crystal  system  functional  remark  energy relative to the wurtzite phase [meV per formula unit]
zinc blende GaN doped with 16.7% Sc on the cation sites  stress-free, Ga40Sc8N48 SQS supercell, one configuration  PBEsol  not checked against measurements  25.1
zinc blende AlN with Y on 33.3% of the cation sites  stress-free, one quasi-random Al32Y16N48 cell  r2SCAN+rVV10  not checked against measurements  99.2
zinc blende Al0.67Sc0.33N doped with 16.7% B on the cation sites  stress-free, Al24Sc16B8N48 SQS supercell, one configuration  LDA  not checked against measurements  128.4
layered hexagonal (held flat) AlN with Ca on 4.17% of the cation sites and Zr on 4.17% of the cation sites  stress-free, one quasi-random Al44Ca2Zr2N48 cell  r2SCAN+rVV10  not checked against measurements  198.7